DFT results

Formula, Symmetry, System, Theory, Remark, Result
Li4PbSnO6, C2, -, r2SCAN, -, mean phonon frequency ⟨ω⟩ for Li atoms 283 1/cm; mean phonon frequency ⟨ω⟩ for Pb atoms 140 1/cm; mean phonon frequency ⟨ω⟩ for Sn atoms 208 1/cm; mean phonon frequency ⟨ω⟩ for O atoms 394 1/cm
CrVS4, P-6m2, at 300 K, r2SCAN+rVV10, -, phonon frequency below which 50% of the heat is carried for a grain size of 100 nm 131 1/cm; phonon frequency below which 90% of the heat is carried for a grain size of 100 nm 221 1/cm
Ca4PtO6, R-3c, p-type carriers, r2SCAN with spin–orbit coupling, "The holes are so heavy that they may hop rather than move in bands, which the calculation assumes", Seebeck coefficient at 600 K and a carrier concentration of 1e+18 cm⁻³ 813 μV K⁻¹; Seebeck coefficient at 600 K and a carrier concentration of 1e+19 cm⁻³ 615 μV K⁻¹; Seebeck coefficient at 600 K and a carrier concentration of 1e+20 cm⁻³ 416 μV K⁻¹; Seebeck coefficient at 600 K and a carrier concentration of 1e+21 cm⁻³ 215 μV K⁻¹
LaMg3Sb3, R-3, -, r2SCAN with spin–orbit coupling, "The undoped crystal's own electrons and holes change the coefficient by 10 μV/K or more up to 10¹⁸ per cm³ at 900 K, and the second set's often at heavier doping and lower temperature too. Those values hang on the gap, and on giving electrons and holes the same relaxation time. r2SCAN usually makes a gap too narrow. HSE06 gives these bands a gap of 0.97 eV", S_undoped(600 K) 93 μV K⁻¹; S_undoped(900 K) 56 μV K⁻¹
WCoP2, P63/mmc, -, r2SCAN, -, axial thermal expansivity (1/a)(da/dT) at room temperature 5.3 ppm/K; αb (300 K) 5.3 ppm/K; αc(300 K) 9.1 ppm/K
Sr2ZrO4, Pbam, -, r2SCAN, -, hole polaron binding energy (Fröhlich model) 338 meV; electron Fröhlich polaron binding energy 180 meV
BaAg2GeS4, I-42m, -, HSE06 with spin–orbit coupling, -, "a-axis electrical conductivity per relaxation time σ/τ of the undoped material at 900 K 0.00012 ×10¹⁸ per Ω m s; σc/τ (undoped, 900 K) 7.3e-05 ×10¹⁸ per Ω m s"
Zr3AlN, Cmcm, -, r2SCAN, -, a-axis resistivity at room temperature 16 micro-ohm cm; ρb(300 K) 120 micro-ohm cm; ρ (I ∥ c) at room temperature 44 micro-ohm cm
SrAl2S4, Cccm, -, r2SCAN, -, F_vib including zero-point energy at 50 K 46 meV/atom; F_vib including zero-point energy at 100 K 44 meV/atom; F_vib including zero-point energy at 200 K 30 meV/atom; F_vib including zero-point energy at 298 K 6 meV/atom; F_vib including zero-point energy at 600 K -105 meV/atom; F_vib including zero-point energy at 1000 K -311 meV/atom
C2H6KN4O4P, Fdd2, -, r2SCAN+rVV10, -, formation energy per atom -1.0 eV/atom
Ag2ZnSnTe3S, Cm, -, r2SCAN+rVV10, -, F_vib including zero-point energy at 50 K 21 meV/atom; F_vib including zero-point energy at 100 K 13 meV/atom; F_vib including zero-point energy at 200 K -16 meV/atom; F_vib including zero-point energy at 298 K -57 meV/atom; F_vib including zero-point energy at 600 K -225 meV/atom; F_vib including zero-point energy at 1000 K -508 meV/atom
A15 Mo3Si, Pm-3n, Mo 3d5/2 core level, HSE06, -, binding energy EB (EF = 0) 226.77 eV
CrH2P3O10·2H2O, P2/c, -, HSE06, -, high-frequency dielectric constant 2.49; refractive index (RI) 1.58; birefringence 0.055; normal-incidence reflectance below the band gap 0.050; αe 17.8 Å³ per formula unit
Mg2Mo3O8, P63mc, electrons, HSE06 with spin–orbit coupling, -, Seebeck coefficient at room temperature and a carrier concentration of 1e+18 cm⁻³ -718 μV K⁻¹; Seebeck coefficient at room temperature and a carrier concentration of 1e+19 cm⁻³ -519 μV K⁻¹; Seebeck coefficient at room temperature and a carrier concentration of 1e+20 cm⁻³ -323 μV K⁻¹; Seebeck coefficient at room temperature and a carrier concentration of 1e+21 cm⁻³ -145 μV K⁻¹
KEr(SO4)2, P21/c, -, r2SCAN, -, mean K on-site force constant 37 N/m; mean Er on-site force constant 227 N/m; mean S on-site force constant 1260 N/m; mean O on-site force constant 372 N/m
CaAl2P2, P63/mmc, at 600 K, r2SCAN, -, lattice thermal conductivity along the a axis 8.5 W m-1 K-1; κL along b 8.5 W m-1 K-1; lattice part of the thermal conductivity along c 5.7 W m-1 K-1